{"compound": "MgNiPt2Ti2Zn2", "space_group": "No. 115", "method": "r²SCAN", "Ti 3d orbital occupancy per atom": 3.1, "Ti 3d-band center vs. EF (occupied states) [eV]": -2.17, "Ni 3d orbital occupancy per atom": 8.8, "Ni 3d-band center vs. EF (occupied states) [eV]": -2.31, "Pt 5d orbital occupancy per atom": 9.0, "Pt 5d-band center vs. EF (occupied states) [eV]": -4.09}